DFT results

formula & space group & system & method & remark & relaxed ΔW$_{sep}$ per P atom (bulk-to-surface E$_{seg}$, negative if embrittling) [eV] & relative shift of the relaxed separation work from the pure-crystal value [%] & energy per unit cross-sectional area to cleave into two relaxed surfaces [J m⁻²] \\
\hline
MoSi$_{2}$ (molybdenum disilicide) & I4/mmm & brittle cleavage along a (001) sheet of P solutes occupying Si lattice sites, C11b structure, 2.44 P per nm² or 1 per 4 primitive cells of the plane, charge-neutral cell, cleaved between atomic planes 1.33 Å apart, Si-terminated on both sides & r2SCAN & not checked against measurements & -1.05 & -8.3 & 4.52 \\